At the GGA-PBEsol level, a film, in (100) orientation, of TaAl3 (tantalum trialuminide) (about 8 Å thick, with Pd for the outermost Al) shows an average DOS within approximately ±0.2 eV of the Fermi level of 0.842 states/eV per atom.
At the WC level, a (11-20)-oriented θ-tantalum nitride surface in P-6m2 (7.4 Å film) shows an average DOS within approximately ±0.2 eV of the Fermi level of 0.533 states/eV per atom.